amorphous In-Zn oxide (In:Zn = 1:5), O atom (neighbours Zn at 1.92 Å (which has 4 O), Zn at 1.98 Å (4 O), In at 2.18 Å (6 O), In at 2.20 Å (6 O)), defect-free, quenched sample 1, 1 eV broadening, energy scale calibrated to ZnO's measured peak by r²SCAN with a full core hole (remark: not checked against measurements; a learned potential made the glass) → σ_peak (O K-edge absorption, 1st of 3 peaks) 0.80 Mb, cross section at the 2nd of 3 maxima in the O K-edge NEXAFS 0.79 Mb, O K-edge XANES intensity at the top of peak 3 of 3 (as a cross section) 0.87 Mb
SiH4* on CsCl-structured RuSi(110), Ru/Si-terminated, precovered with 7.2 Cl nm⁻², supercell area of 0.97 nm² by r²SCAN+rVV10//rev-vdW-DF2 (remark: the same calculation in rev-vdW-DF2 missed its lab check on clean surfaces; the surface itself rearranges; the layer rearranges into a higher form than its reference, and a lower one may exist; an adsorbed state may be short-lived; it may split as it lands) → E_ads − E_ads(clean surface), positive if weaker 0.84 eV
intermediate in the aqueous cleavage of the Si-N bond of Si(CH3)3-NHSiH3 (a cluster model of SiCN) by OH⁻ with N(CH3)4⁺, 3 further explicit waters, etchant at 1 mol/L, its parts already together, associative path; at this point: adduct by ωB97M-V/SMD//B3LYP-D4 → Si–N(leaving group) Wiberg bond index 0.54, central Si atomic charge (IAO) 1.46 e, charge of the departing N atom in the intrinsic atomic orbital basis -1.15 e, Wiberg bond index (WBI) for the new Si-O bond 0.35
amorphous Nb2O5, reaction Nb-O + HF → Nb-F + H-O of one molecule with one Nb-O bond, at one 1.88 Å bond picked for a low product, with the attacked Nb bonded to 5 O, and the leaving O to 2 Nb at an angle of 99° to the bond, in the product by r²SCAN+rVV10 (remark: a learned potential made the glass; other bonds change too; the molecule splits at another bond first; the attacked bond doesn't fully break) → QTAIM charge of the attacked Nb center 2.80 e, net Bader charge on the departing O -1.27 e, Bader effective charge of the F atom originating from the molecule -0.71 e, Bader charge q(H) of the transferred atom 0.69 e
the third transition state in the aqueous cleavage of the Si-O bond of Si(OH)2F-OH by acid hydrolysis with H3O⁺, 3 further explicit waters, etchant at 1 mol/L, associative path; at this point: H transfer by ωB97M-V/SMD//B3LYP-D4 → Si–O(leaving group) Wiberg bond index 0.37, central Si atomic charge (IAO) 1.95 e, charge of the departing O atom in the intrinsic atomic orbital basis -0.69 e
monoclinic HfO2, complex formed by yttrium incorporated on the hafnium sublattice and tungsten incorporated on the hafnium sublattice (Y(Hf)–W(Hf)), charge 0, spin 1/2, about C1 symmetry, nucleus: Y with 7 O at 2.16 to 2.35 Å, part of the defect, 3.31 Å from the atom with the most spin by r²SCAN on HSE06 geometries (remark: hardly checked against measurements for such a metal; the isotropic part lacks core polarization) → ⁸⁹Y isotropic hyperfine coupling constant -4.00 MHz, anisotropic ⁸⁹Y hyperfine parameter b (A∥ = a + 2b) -0.31 MHz
zinc-blende GaSb (F-43m), sulfur incorporated on the antimony sublattice (S(Sb)), lowest-energy configuration for each charge state by HSE06 (remark: not checked against measurements) → diagonal component of the isotropic elastic dipole tensor, P11 = P22 = P33 (charge state +1, EF at VBM, positive for lattice expansion) -4.1 eV
α-Al2O3 (R-3c), N on O's site next to a vacancy of O, net spin 1 μB at charge +2 and 0 μB at charge +1, in a metastable form at charge +1 by HISS (remark: this method missed its lab check) → transition level ε(1+/2+) measured from the VBM 2.68 eV, transition level ε(1+/2+) measured down from the CBM 6.76 eV
NO adsorbed on bare Pd(111), coverage 0.95 per nm², intact by RPBE (remark: the same calculation in r2SCAN+rVV10 missed its lab check) → Ead (negative values indicate attraction to the surface) -1.85 eV
amorphous oxide with a metal composition of In:Ga:Zn = 2:3:1, O atom (bonded to 2 Ga and 1 Zn; 3.01 Å from the defect) at an O vacancy (charge 0; the missing O was bonded to 3 In; nearest metals In at 1.4 Å, In at 2.1 Å, In at 2.2 Å, Ga at 3.1 Å and Zn at 3.3 Å) by LAK on r²SCAN geometries (remark: such values missed their lab check; a learned potential made the glass) → C_Q (e²qQ/h) of ¹⁷O 5.47 MHz
the gas-phase ligand exchange Co(Me-amd)2 + SiH2Cl2 → Co(Me-amd)Cl + SiH2ClN(C(CH3)(NCH3))(CH3), Me-amd: N,N'-dimethylacetamidinate by ωB97X-D3(BJ) → reaction entropy ΔSr (298 K, 1 bar) 18.7 J/(mol K), zero-point energy correction to the reaction enthalpy 4.0 kJ mol⁻¹
an As dangling bond (backed by one Al, one Ga and one In) with added O near the interface of Al2O3 on As-terminated In0.5Ga0.5As(001), 0.8 Å into the In0.5Ga0.5As from interface 2, the lower As-terminated (001) face of In0.5Ga0.5As against Al2O3 by HSE06 (remark: one site in one model; the passivant also bonds to other atoms) → total spin moment in charge state -1 0.00 μ_B, nearest-neighbor distance of the O atom, to Al, charge state -1 1.749 Å, net atomic charge on the O atom from IAO population analysis, charge state -1 -0.81 e